tetragonal Rh2MoMg [P4/mmm], neutral V_Rh, 32-atom supercell by r2SCAN → density of states within about 0.4 eV of the Fermi level 0.648 states/eV per atom
tetragonal HgRb2O2 [I4/mmm], Ga_Hg, 1-in-9 replacement by r2SCAN → net spin moment of the cell 1 μB, largest spin moment on one atom 0.140 μB
Zr6Al2InN3 [Cmcm] by r2SCAN → energy of formation -1.23 eV/atom
tetragonal Ag8Ta [I4/mmm] by TM → volume 16.9 Å³/atom
orthorhombic Co2RhRb2S4 (110) surface [Fmmm], 9.8 Å thick film by LDA → net moment 0.44 μB/atom
rhombohedral Ni4Ti3 [R-3], Pt_Ni (8-fold site), 1-in-16 replacement by r2SCAN → substitution energy -0.83 eV
cubic InAuMg (110) surface [F-43m], 11.4 Å thick film by PBEsol (remark: doubtful) → density of states within about 0.2 eV of the Fermi level 0.450 states/eV per atom
rhombohedral ordered In0.875Al0.125As [R3m] by r2SCAN → lattice constant a 4.281 Å, lattice constant c 83.94 Å